{"formula": "InGaZnO₄ (R3m) doped with silicon to 4.9×10²⁰ atoms/cm³ (4% of the gallium sites)", "case": "crystal with Ga and Zn in separate layers, periodic array of neutral dopants, at the undoped r2SCAN lattice, no spin-orbit coupling", "xc": "TASK on r2SCAN geometries", "remark": "the same calculation in HSE06 missed its lab check", "Fermi energy measured from the top of the valence band [eV]": 3.363, "increase in the optical gap ΔEg,opt [eV]": 0.701, "optical (conductivity) effective mass of electrons [m0]": 0.368, "plasma energy Ep without background dielectric screening [eV]": 1.36}
{"formula": "MgZnO2 (Pmc21) with In on 12.5% of the Zn sites (2.6×10²¹ cm⁻³)", "case": "ordered alloy, periodic array of neutral dopants, at the undoped r2SCAN lattice, no spin-orbit coupling", "xc": "r2SCAN meta-GGA", "remark": "the same calculation in HSE06 missed its lab check; the Fermi level is uncertain", "Fermi energy measured from the top of the valence band [eV]": 3.768, "increase in the optical gap ΔEg,opt [eV]": 1.137}
{"formula": "GaP (F-43m) with Se on 6.25% of the P sites (1.5×10²¹ cm⁻³)", "case": "periodic array of neutral dopants, at the undoped r2SCAN lattice, no spin-orbit coupling", "xc": "HSE06 on r2SCAN geometries", "remark": "this method missed its lab check; the sampled k-points may miss some valleys", "Fermi energy measured from the top of the valence band [eV]": 2.579, "optical (conductivity) effective mass of electrons [m0]": 0.405, "plasma energy Ep without background dielectric screening [eV]": 2.29}
{"formula": "S-doped GaP (F-43m, 7.7×10²⁰ cm⁻³, 3.12% of P sites substituted)", "case": "periodic array of neutral dopants, at the undoped r2SCAN lattice, no spin-orbit coupling", "xc": "HSE06 on r2SCAN geometries", "remark": "this method missed its lab check; the sampled k-points may miss some valleys", "Fermi energy measured from the top of the valence band [eV]": 2.486, "optical (conductivity) effective mass of electrons [m0]": 0.410, "plasma energy Ep without background dielectric screening [eV]": 1.61}
{"formula": "niobium-doped cubic SrTiO₃ (space group Pm-3m), 3.7% Ti-site substitution, 6.2×10²⁰ cm⁻³", "case": "periodic array of neutral dopants, at the undoped r2SCAN lattice, no spin-orbit coupling", "xc": "r2SCAN meta-GGA", "remark": "the same calculation in HSE06 missed its lab check; forms that distort the whole host were lower", "Fermi energy measured from the top of the valence band [eV]": 2.445, "optical (conductivity) effective mass of electrons [m0]": 0.701, "plasma energy Ep without background dielectric screening [eV]": 1.11}
{"formula": "BP (space group F-43m) doped with Te to 1.3×10²¹ cm⁻³ (3.12% substitution of P)", "case": "periodic array of neutral dopants, at the undoped r2SCAN lattice, no spin-orbit coupling", "xc": "TASK on r2SCAN geometries", "remark": "the same calculation in HSE06 missed its lab check", "Fermi energy measured from the top of the valence band [eV]": 1.737, "optical (conductivity) effective mass of electrons [m0]": 0.389, "plasma energy Ep without background dielectric screening [eV]": 2.18}
{"formula": "R-3c α-Ga₂O₃ with 1.56% Hf_Ga (Hf concentration 6.5×10²⁰ cm⁻³)", "case": "periodic array of neutral dopants, at the undoped r2SCAN lattice, no spin-orbit coupling", "xc": "TASK on r2SCAN geometries", "remark": "the same calculation in HSE06 missed its lab check", "Fermi energy measured from the top of the valence band [eV]": 5.425, "optical (conductivity) effective mass of electrons [m0]": 0.392, "plasma energy Ep without background dielectric screening [eV]": 1.51}
{"formula": "Br-doped CdTe (F-43m, 4.5×10²⁰ cm⁻³, 3.12% of Te sites substituted)", "case": "periodic array of neutral dopants, at the undoped r2SCAN+rVV10 lattice, no spin-orbit coupling", "xc": "HSE06 on r2SCAN geometries", "remark": "this method missed its lab check; the Fermi level is uncertain; the sampled k-points may miss some valleys", "Fermi energy measured from the top of the valence band [eV]": 2.470, "increase in the optical gap ΔEg,opt [eV]": 1.033}
{"formula": "BP (space group F-43m) doped with C to 2.7×10²¹ cm⁻³ (6.25% substitution of B)", "case": "periodic array of neutral dopants, at the undoped r2SCAN lattice, no spin-orbit coupling", "xc": "TASK on r2SCAN geometries", "remark": "the same calculation in HSE06 missed its lab check; the Fermi level is uncertain", "Fermi energy measured from the top of the valence band [eV]": 1.866}
{"formula": "MgZnO₂ (Pmc21) with 6.25% of the Mg sites occupied by Zr (1.3×10²¹ cm⁻³)", "case": "ordered alloy, periodic array of neutral dopants, at the undoped r2SCAN lattice, no spin-orbit coupling", "xc": "r2SCAN meta-GGA", "remark": "the same calculation in HSE06 missed its lab check", "Fermi energy measured from the top of the valence band [eV]": 4.133, "increase in the optical gap ΔEg,opt [eV]": 1.499, "optical (conductivity) effective mass of electrons [m0]": 0.616, "plasma energy Ep without background dielectric screening [eV]": 2.43}
{"formula": "BP (space group F-43m) doped with Se to 2.7×10²¹ cm⁻³ (6.25% substitution of P)", "case": "periodic array of neutral dopants, at the undoped r2SCAN lattice, no spin-orbit coupling", "xc": "r2SCAN meta-GGA", "remark": "the same calculation in HSE06 missed its lab check", "Fermi energy measured from the top of the valence band [eV]": 1.844, "optical (conductivity) effective mass of electrons [m0]": 0.452, "plasma energy Ep without background dielectric screening [eV]": 2.86}
{"formula": "GaSb (F-43m) with Sn on 6.25% of the Ga sites (1.1×10²¹ cm⁻³)", "case": "periodic array of neutral dopants, at the undoped r2SCAN+rVV10 lattice, no spin-orbit coupling", "xc": "LAK on r2SCAN geometries", "remark": "the same calculation in HSE06 missed its lab check; the sampled k-points may miss some valleys", "Fermi energy measured from the top of the valence band [eV]": 1.254, "increase in the optical gap ΔEg,opt [eV]": 0.548, "optical (conductivity) effective mass of electrons [m0]": 0.211, "plasma energy Ep without background dielectric screening [eV]": 2.68}